Calculated properties

Calculations on the Al₂Mg₉Sr(100) surface in I4₁/amd, No. 141 (SrMgAl termination above 2 Mg and, on the other side, 2 Mg termination above 2 Mg and Al) with r2SCAN yield a mean surface energy of 0.74 J/m² and a mean tensile surface stress averaged over directions of 0.8 N/m.

Calculations on Mg on Sc's site in La2ScAlO6 in P21/c with DD-RSH-CAM yield a transition level above valence band (+1/-1) of 1.40 eV and a transition level below conduction band (+1/-1) of 5.53 eV.